We ran PET-MAD-S 1.6 (machine-learned potential) on Sc6InN7 (Immm, No. 71) and found that its formation energy is -1.9 eV per atom.